AlN in the flat-layer P6_3/mmc-type hexagonal structure (planarity imposed), with Mg on 8.33% and Zr on 8.33% of cation sites, epitaxially strained to the (0001) plane of the wurtzite phase at +1% biaxial strain, single Al40Mg4Zr4N48 SQS | r2SCAN+rVV10 (remark: not checked against measurements) | energy relative to the wurtzite film 256.0 meV per formula unit